Computed values

Crystal; Case; Theory; Remark; Binding energy of occupied level 31 (counted from the highest, with levels of like energy grouped) [eV]; Binding energy of occupied level 32 (counted from the highest, with levels of like energy grouped) [eV]; Binding energy of occupied level 33 (counted from the highest, with levels of like energy grouped) [eV]; Binding energy of occupied level 34 (counted from the highest, with levels of like energy grouped) [eV]; Binding energy of occupied level 35 (counted from the highest, with levels of like energy grouped) [eV]; Binding energy of occupied level 36 (counted from the highest, with levels of like energy grouped) [eV]
gaseous Ir(acac)(cod); name: (acetylacetonato)(1,5-cyclooctadiene)iridium; G0W0@ωB97X-D3(BJ)//ωB97X-D3(BJ); not checked against measurements; 21.1; 21.8; 22.6; 24.0; 24.6; 25.6
gaseous Ni(EtCp)(OH); name: (ethylcyclopentadienyl)(hydroxo)nickel; G0W0@ωB97X-D3(BJ)//ωB97X-D3(BJ); not checked against measurements; 18.1; 18.3; 20.6; 22.6; 24.8; 27.4